First-principles data

- tetragonal As₂BaIrNi [I-4m2]: r²SCAN+rVV10 near-Fermi-level density of states (DOS, window half-width ≈ 0.4 eV) 0.791 states/eV per atom